Within DFT (r2SCAN), the lithium niobium oxide LiNb2O5 (Cmcm, #63) is found to have a shear modulus μ of 50 GPa and a modulus of elasticity of 134 GPa.

As6 K1 Si18 (P-31m, #162) was studied in DFT (r2SCAN), where its bulk modulus equals 36 GPa.

InAl2Sb3 (P-4m2) was studied in r²SCAN+rVV10, where its theoretical density equals 4.78 g/cm3, its energy above the lowest-energy combination of other phases equals 9 meV per atom and its cohesive energy (E_coh) equals 3.30 eV/atom.

The V_Mn^0 defect in intermetallic YMnBi2 (P-3m1, #164) was studied in DFT (r2SCAN), where its change in net magnetic moment per vacancy equals -6.17 Bohr magnetons.